Ta4C3P [R-3m, no. 166] / PET-OMat-S (machine-learned potential) / shear modulus (Hill average): 123.5 GPa / Young's modulus (Hill average): 319.1 GPa / elastic constant C11: 427.7 GPa / elastic constant C12: 135.6 GPa / elastic constant C13: 188.9 GPa / elastic constant C33: 421.7 GPa
RuCoGe2Si2 [R-3m, no. 166] / SevenNet-l3i5 (machine-learned potential) / shear modulus (Hill average): 22.52 GPa / Young's modulus (Hill average): 64.18 GPa / elastic constant C11: 157.0 GPa / elastic constant C12: 121.6 GPa / elastic constant C13: 132.5 GPa / elastic constant C33: 220.1 GPa